low-density a-InGaZnO4 (ρ = 5.24 g/cm³), O atom (of a hydroxyl; neighbours Ga at 1.88 Å (which has 4 O), In at 2.17 Å (5 O); H at 0.977 Å; 0.98 Å from the defect) at interstitial H (charge +1; as a hydroxyl; nearest metals Ga at 2.3 Å, Zn at 2.5 Å, In at 2.6 Å, Ga at 2.8 Å and Zn at 3.4 Å) by DFT (r2SCAN) (remark: not checked against measurements; a learned potential made the glass; includes a lasting rearrangement of the glass; without the cell's charged background, about 0.2 eV higher per unit of positive charge; with the core hole its sign may differ) -> initial-state O 1s core-level binding energy shift relative to the O average in the defect-free film 1.09 eV, O 1s binding energy shift in the initial-state approximation, relative to the same atom without the defect 1.25 eV
amorphous SiO2 with 4.1 OH per nm², reaction [C2H3O2]* + HfCp(OMe)3 → OMe* + [C2H3O2]Hf(C5H5)(OMe)2 (HfCp(OMe)3 = (cyclopentadienyl)trimethoxohafnium) at a full inhibitor layer of acetic acid (bound by AcOH + OH* → C2H3O2* + H2O; 3.4 per nm²), less one molecule per cell,, 1.45 nm² cell, gas at 10 Pa by transition-state theory on ωB97M-V//r²SCAN+rVV10 (remark: not checked against measurements; one patch of a glass that a learned potential made; the slab has a lower form; with estimated vibrations) -> log k (base 10, k in s⁻¹) for the surface reaction from the adsorbed state at 250 °C 2.0